crystal	space group	method	result	lab value
inverse spinel magnesium orthostannate	Imma, No. 74	r2SCAN	density 4.77 g/cm3; formation energy ΔEcp relative to the most competing phases 10 meV atom⁻¹; atomization energy per atom 5.07 eV/atom	Mg2SnO4 (spinel, Fd-3m): density = 4.864 g/cm³ (X-ray density)
monoclinic TaTi5C3	C2/m, No. 12	r2SCAN	density 6.34 g/cm3; formation energy ΔEcp relative to the most competing phases 28 meV atom⁻¹; atomization energy per atom 6.75 eV/atom; DOS(EF) 0.53 per eV per atom	-